* Zr₂CrN₃ in Immm: PBEsol+DMFT maximum long-time d-shell magnetic moment in the paramagnetic phase 2.618 μ_B, max. instantaneous d moment 2.975 μ_B
* Mg5CrSi6O18 in Imm2, close pair: PBEsol+DMFT maximum long-time d-shell magnetic moment in the paramagnetic phase 3.877 μ_B, max. instantaneous d moment 3.922 μ_B
* Li₄Cd₄TiAg in P4/m: PBEsol+DMFT maximum long-time d-shell magnetic moment in the paramagnetic phase 1.406 μ_B, max. instantaneous d moment 2.191 μ_B, quasiparticle mass enhancement factor m*/m_b 1.882
* MnCo₈(001) surface in I4/mmm, 3.5 Å film: PBEsol+DMFT maximum long-time d-shell magnetic moment in the paramagnetic phase 3.940 μ_B, max. instantaneous d moment 4.018 μ_B
* BaMnWO₆(112̄0) surface in P312, 5.1 Å film: PBEsol+DMFT maximum long-time d-shell magnetic moment in the paramagnetic phase 2.881 μ_B, max. instantaneous d moment 3.103 μ_B
* GdFe₂B₂(100) surface in I4/mmm, 7.2 Å film: PBEsol+DMFT maximum long-time d-shell magnetic moment in the paramagnetic phase 0.971 μ_B, max. instantaneous d moment 1.901 μ_B, quasiparticle mass enhancement factor m*/m_b 2.256
* MnAu₇ in C2/m: PBEsol+DMFT maximum long-time d-shell magnetic moment in the paramagnetic phase 3.914 μ_B, max. instantaneous d moment 3.994 μ_B
* RuFeSi in Cmcm, iron-site cobalt, 25% Co: PBEsol+DMFT maximum long-time d-shell magnetic moment in the paramagnetic phase 1.333 μ_B, max. instantaneous d moment 2.075 μ_B